Calculated properties

diffusion of the Co self-interstitial along the coincidence interface of Si-terminated CoSi2(111) with N-terminated WC-type TaN(0001), coincidence-site match of 7:12 surface cells, θ = 10.9°, TaN strain -2.2%, -2.2%; RPBE (remark: the same calculation in r2SCAN missed its lab check; an idealized interface; not relaxed in its magnetic state; a lower structure may exist; the clean interface may be only metastable); energy of the defect at the boundary minus that of the same defect in bulk CoSi2 -0.11 eV
Ga interstitial in a-Ni50Ta50, optimized from starting points in the largest free-volume pockets, avg. over sites; RPBE on r²SCAN geometries (remark: not checked against measurements; a learned potential made the glass; some hops end in hardly any well); E_sol(TS) of the lowest-barrier hop, ref. bulk Ga 1.28 eV
rutile TiO2 [P42/mnm], Zn at the Ti position (Zn(Ti)), charge -1, spin 1/2, about Cs symmetry, nucleus: Zn with 6 O at 2.05 to 2.11 Å, part of the defect, 2.11 Å from the atom with the most spin; DFT-HSE06 (remark: this charge is never the stable one); eQV_zz/h (⁶⁷Zn) 5.93 MHz; η_EFG 0.63; integrated spin magnetization in the atom's Voronoi volume -0.001 electrons; s-projected spin magnetization within the atom's PAW sphere -0.002 electrons; spin-up minus spin-down p occupation in the atom's PAW sphere -0.003 electrons; d-orbital spin population in the atom's PAW sphere 0.004 electrons
bare In0.5Ga0.5As(110), C atom (bonded to O and 2 C, and to As of the surface) of intact adsorbed hexafluoroacetylacetone (enol), coverage 0.69 per nm²; r²SCAN on r²SCAN+rVV10 geometries (remark: the alloy is an ordered stand-in); ground-state Bader charge of C 0.47 e; Bader charge of C with the core hole (hole charge included) -0.50 e; Bader electrons gained by the adsorbate upon core-hole creation (overestimates the charge transfer) 0.60
gas-phase abstraction Pt(CH3)3Cp + Cl → Pt(CH2)(CH3)2Cp + HCl; r²SCAN-D4 on a saddle from the learned potential OrbMol-v2 (remark: not checked against measurements; DFT didn't confirm this saddle); electronic energy of the doublet transition state relative to the separated reactants -66.8 kJ mol⁻¹
4H-SiC(0001), with one OH on each top Si atom, ordered monolayer of the aminosilane C15H36N2Si (O-H* + R-SiMe2(NMe2) → O-SiMe2R* + HNMe2, R = 11-aminoundecyl), molecules packed at 2.44 per nm², 1 to a cell; rev-vdW-DF2 (remark: this kind of calculation missed its lab check; on the hexagonally stacked one of this polytype's two terraces; such tilts were far too large); chain tilt angle from the surface normal 62 degrees
C [Fd-3m], Na substitutional (Na(C)), total spin moment of 3 μB in the 0 charge state and 2 μB in the -1 charge state; DD-r²SCAN (remark: the spin is unsure; such values missed their lab check); emission FWHM at 0 K for electron capture in charge state 0 0.21 eV; PL band width W(0 K) for hole capture by the -1 state 0.11 eV
Ti at the Σ5 (310)[001] symmetric tilt grain boundary of Cu (fcc), sitting substitutionally on Cu positions, solute excess counted as 1.24 solute atoms per nm²; DFT-r2SCAN (remark: the functionals differ on the solute's moment); μ(Ti solute) 0.41 μB
pristine Ru(0001) slab, band of the wag of CH2 bonded to three Ru (one mode per cell) at the reacting site after the step Me* → CH2* + H* (earlier: Me is adsorbed alone), 1.0 nm² per periodic cell; r²SCAN+rVV10 (remark: such values missed their lab check in r2SCAN+rVV10; the product may have lower forms); harmonic wavenumber 677 cm-1
rock-salt CaO with 1 Zn for Ca in 16 formula units, stress-free, space group Im-3m, pseudocubic axes a ≤ b ≤ c; DFT-PBEsol (remark: the same calculation in r2SCAN+rVV10 missed its lab check; functionals give different space groups); a-axis soft-mode frequency 27 cm-1; ω_soft (E ∥ b) 27 cm-1; c-axis soft-mode frequency 27 cm-1; fraction of the a-axis ionic permittivity due to the soft mode 0.85; relative weight of the soft mode in the phonon part of the permittivity (E ∥ b) 0.85; soft-mode share of the c-axis lattice permittivity 0.85
α-Al2O3 [R-3c], interstitial Ni, charge +2, spin 1, about S6 symmetry, nucleus: O with 4 Al at 1.90 to 2.08 Å and 1 Ni at 1.97 Å, 1.97 Å from the atom with the most spin, mean of 6 alike; r²SCAN on HSE06 geometries; ¹⁷O quadrupole coupling constant 2.12 MHz; integrated spin magnetization in the atom's Voronoi volume 0.070 electrons
the reaction SiH3Cl* → SiH3* + Cl* on Si-terminated TaSi2(10-12) precovered with 11.8 Si per nm², 1.53 nm² cell; RPBE//rev-vdW-DF2 (remark: not checked against measurements); reaction energy for separately adsorbed reactants and products -1.31 eV